Computed values

r2SCAN gives TaMoCo₄ [No. 216] (on the lattice of HfMoCo4) a net magnetization of 1.25 μ_B/atom.